DFT results

1. ScFe4Ga4Al4 (space group No. 139): TM (remark: doubtful: it includes the strain energy of another functional's geometry) formation energy -0.40 eV/atom
2. LaSc2Rh9 (space group No. 12): DFT-PBEsol formation energy -0.49 eV/atom
3. BaAl3GaO7 (space group No. 173): DFT (r2SCAN) formation energy -3.06 eV/atom
4. YbGa2Al2 (space group No. 139): DFT-PBEsol formation energy -0.39 eV/atom
5. Ta2NbRu (space group No. 225): DFT (LDA) (remark: doubtful: it includes the strain energy of another functional's geometry) formation energy -0.24 eV/atom
6. AgAsO3 (space group C2/m): hybrid DFT (HSE06) (remark: doubtful: it includes the strain energy of another functional's geometry) formation energy -0.89 eV/atom
7. ordered Cs0.5Rb0.5HBr2 (space group No. 97): DFT-PBEsol formation energy -1.18 eV/atom
8. NbMoS2Se2 (space group C2/m): rVV10 formation energy -0.88 eV/atom
9. GaAl2B2N5 (space group No. 44): hybrid DFT (HSE06) formation energy -0.96 eV/atom
10. BaBrI (space group No. 189): DFT (LDA) (remark: doubtful: it includes the strain energy of another functional's geometry) formation energy -2.42 eV/atom
11. ordered Hf2Mo0.5W0.5Si2 (space group No. 83): hybrid DFT (HSE06) formation energy -0.81 eV/atom
12. NiHfAs2 (space group No. 62): r2SCAN+rVV10 formation energy -0.73 eV/atom
13. Hf3Ti4C2N5 (space group No. 160): MS1 (remark: doubtful: it includes the strain energy of another functional's geometry) formation energy -1.52 eV/atom
14. InAlO3 (space group No. 62): DFT (r2SCAN) formation energy -2.53 eV/atom
15. Y5PtAu4 (space group No. 123): DFT-PBEsol formation energy -0.92 eV/atom
16. MoSi7C8 (space group No. 156): DFT (r2SCAN) formation energy -0.21 eV/atom
17. FeTaNbO6 (space group No. 8): SCAN+rVV10 (remark: doubtful: it includes the strain energy of another functional's geometry) formation energy -2.67 eV/atom
18. ordered WS0.75Te1.25 (space group No. 8): r2SCAN+rVV10 formation energy -0.38 eV/atom
19. Co2AuCu3Sn6 (space group No. 149): DFT (LDA) (remark: doubtful: it includes the strain energy of another functional's geometry) formation energy -0.11 eV/atom
20. CaAuAl2 (space group No. 63): hybrid DFT (HSE06) (remark: doubtful: it includes the strain energy of another functional's geometry) formation energy -0.59 eV/atom
21. LaAlGe2 (space group No. 164): DFT (r2SCAN) formation energy -0.63 eV/atom
22. Y6NiBr10 (space group No. 2): hybrid DFT (HSE06) formation energy -1.82 eV/atom
23. NaMg2InSe4 (space group I-42m): PET-MAD-S 1.6 (machine-learned potential) formation energy -1.22 eV/atom
24. ordered PbSnSe0.75Te1.25 (space group No. 8): PET-OMat-S (machine-learned potential) formation energy -0.40 eV/atom